DFT results

a-In–Ga–Zn–O with cation ratio In:Ga:Zn = 5:1:6, Zn atom (bonded to 4 O; 3.17 Å from the defect) at an O vacancy (charge +2; the missing O was bonded to 2 In and 2 Zn; nearest metals Zn at 2.1 Å, In at 2.2 Å, In at 2.3 Å, Zn at 2.4 Å and Zn at 3.2 Å) / HSE06 on r2SCAN geometries (remark: such values missed their lab check; a learned potential made the glass; the sign means little, as η is near 1) / zinc-67 quadrupolar coupling C_Q -28.4 MHz
amorphous oxide of Ga and Zn in the atomic ratio 2:1, Zn atom (bonded to 4 O; 3.35 Å from the defect) at interstitial H (charge -1; as a hydroxyl; nearest metals Ga at 2.5 Å, Ga at 2.5 Å, Ga at 2.6 Å, Ga at 3.0 Å and Ga at 3.1 Å) / HSE06 on r2SCAN geometries (remark: such values missed their lab check; a learned potential made the glass; metals trap two of the electrons; includes a lasting rearrangement of the glass) / zinc-67 quadrupolar coupling C_Q 17.3 MHz
a-In–Ga–Zn–O with cation ratio In:Ga:Zn = 1:4:1, Zn atom (bonded to 4 O; 3.28 Å from the defect) at interstitial H (charge -1; as H on metal; nearest metals In at 1.8 Å, Ga at 2.2 Å, Ga at 2.5 Å, Ga at 2.7 Å and In at 2.8 Å) / HSE06 on r2SCAN geometries (remark: such values missed their lab check; a learned potential made the glass; usually not the lowest form at this charge; includes a lasting rearrangement of the glass) / zinc-67 quadrupolar coupling C_Q -18.8 MHz
amorphous Ga-Zn oxide (Ga:Zn = 1:2), Zn atom (bonded to 4 O at 1.91 to 2.11 Å) (the higher in coupling of 2 such), defect-free, quenched sample 5 / LAK on r2SCAN geometries (remark: such values missed their lab check; a learned potential made the glass) / zinc-67 quadrupolar coupling C_Q 19.7 MHz
amorphous oxide of In and Zn in the atomic ratio 1:3, Zn atom (bonded to 4 O; 2.50 Å from the defect) at interstitial H (charge -1; as a hydroxyl; nearest metals Zn at 2.2 Å, Zn at 2.4 Å, Zn at 2.5 Å, Zn at 2.5 Å and Zn at 2.6 Å) / DFT (r2SCAN) (remark: such values missed their lab check; a learned potential made the glass; it may ionize in a larger cell; metals trap two of the electrons, and in HSE06 such forms are almost never as stable as charge +1; the sign means little, as η is near 1) / zinc-67 quadrupolar coupling C_Q -17.7 MHz / electric field gradient asymmetry parameter 0.98
amorphous oxide of Ga and Zn in the atomic ratio 1:1, Zn atom (bonded to 4 O; 3.18 Å from the defect) at interstitial H (charge +1; as a hydroxyl; nearest metals Ga at 2.4 Å, Zn at 2.6 Å, Zn at 2.9 Å, Ga at 3.2 Å and Zn at 3.2 Å) / DFT (r2SCAN) (remark: such values missed their lab check; a learned potential made the glass; includes a lasting rearrangement of the glass) / zinc-67 quadrupolar coupling C_Q 40.7 MHz / electric field gradient asymmetry parameter 0.24
a-In–Ga–Zn–O with cation ratio In:Ga:Zn = 1:3:6, Zn atom (bonded to 4 O; 3.78 Å from the defect) at an O vacancy (charge 0; the missing O was bonded to 2 Ga and 2 Zn; nearest metals Ga at 1.5 Å, Zn at 1.6 Å, Zn at 2.3 Å, Ga at 2.7 Å and Ga at 3.5 Å) / DFT (r2SCAN) (remark: such values missed their lab check; a learned potential made the glass) / zinc-67 quadrupolar coupling C_Q -13.9 MHz / electric field gradient asymmetry parameter 0.82
a-In–Ga–Zn–O with cation ratio In:Ga:Zn = 3:1:2, Zn atom (neighbours O at 2.00, 2.06, 2.08, 2.15 and 2.15 Å; nearest metal Zn at 3.04 Å; 2.56 Å from the defect) at interstitial H (charge +1; as a hydroxyl; nearest metals In at 2.4 Å, In at 2.4 Å, Ga at 2.4 Å, Zn at 2.6 Å and Zn at 3.2 Å) / LAK on r2SCAN geometries (remark: such values missed their lab check; a learned potential made the glass) / zinc-67 quadrupolar coupling C_Q -8.2 MHz / electric field gradient asymmetry parameter 0.64